We ran r²SCAN on Sc4IrSb (space group P21/m) and found that its electrons per atom (filled shells, Sb 5p) is 4.0 and its band centre from the Fermi level (filled shells, Sb 5p) is -3.52 eV.

We ran r2SCAN+rVV10 on C8H23AgN2O5 (space group P-1) and found that its mean Bader basin volume (Ag) is 22.8 Å³, its mean Bader basin volume (C) is 7.6 Å³, its mean Bader basin volume (O) is 18.1 Å³, its mean Bader basin volume (N) is 12.6 Å³ and its mean Bader basin volume (H) is 5.0 Å³.

When Ni2TaAl (space group P63/mmc) is calculated with r²SCAN, the absorption of a small sphere in water (400 to 700 nm) is 8.1 μm²/μm³ and the absorption of a small sphere in water (700 to 1350 nm) is 4.0 μm²/μm³.

When La3In4 (space group Immm) is calculated with r²SCAN, the mean Bader basin volume (La) is 27.9 Å³ and the mean Bader basin volume (In) is 34.9 Å³.

When K2Na2Gd4Nb2O13 (space group C2/c) is calculated with r²SCAN, the field gradient Vzz (K) is 1.34 ×10²¹ V/m², the field gradient's asymmetry (K) is 0.79, the quadrupole coupling size (K) is 1.95 MHz, the highest NQR line (K) is 1.07 MHz, the field gradient Vzz (Na) is 0.70 ×10²¹ V/m² and the field gradient's asymmetry (Na) is 0.25.

When Ni4IrCu (space group C2/m) is calculated with r²SCAN, the mean Bader basin volume (Ni) is 10.4 Å³, the mean Bader basin volume (Ir) is 16.2 Å³ and the mean Bader basin volume (Cu) is 10.4 Å³.

When InCr4S8 (space group F-43m) is calculated with r²SCAN, the band centre from the Fermi level (filled shells, S 3p) is -2.92 eV.

We ran r²SCAN on ScZr2Au (space group Immm) and found that its nearest neighbours (Sc–Au) is 2.93 Å and its nearest neighbours (Zr–Zr) is 2.94 Å.